Computed values

Q: What does r2SCAN give for a single O2 molecule in an interstitial position in amorphous InGaZnO4 cooled from the melt at 270 K/ps (charge -1, as a superoxide ion, with O bonded to no metal, and O bonded to In at 2.19 Å, In at 2.46 Å) (remark: a learned potential made the glass)?
A: The O-O bond length is 1.330 Å, the highest harmonic wavenumber of the defect's atoms, with the host held is 1155 cm-1 and the mean Bader charge of that O is -0.40 e.